First-principles data

| Crystal | System | Method | Remark | ⁶⁷Zn quadrupole coupling constant (C_Q) [MHz] | EFG asymmetry parameter η |
|---|---|---|---|---|---|
| amorphous Ga-Zn oxide (Ga:Zn = 1:1) | Zn atom (with a share of the trapped electrons; neighbours O at 1.93 and 2.16 Å; nearest metal Zn at 2.41 Å; 1.53 Å from the defect) at an O vacancy with one H 2.2 Å away (charge -1; as H on metal; the missing O was bonded to 1 Ga and 3 Zn; the metals nearest to the vacant site are Zn at 1.5 Å, Zn at 1.9 Å, Zn at 2.1 Å, Ga at 2.3 Å and Ga at 3.4 Å) | HSE06 on r²SCAN geometries | such values missed their lab check; a learned potential made the glass; the structure isn't a minimum in HSE06; metals trap two of the electrons | -38.6 | 0.68 |